r2SCAN on HSE06 geometries predicts that interstitial H in monoclinic ZrO2 in P21/c (charge 0, spin 1/2, about C1 symmetry, nucleus: Zr with 7 O at 2.08 to 2.26 Å, 3.24 Å from the atom with the most spin) (remark: not checked against measurements; this charge is never the stable one) has a quadrupole coupling eQVzz/h of ⁹¹Zr of -14.3 MHz.